DFT results

When BaFe2(AsO4)2 (P1) is calculated with r2SCAN+U, the net moment is 0.00 μB per atom.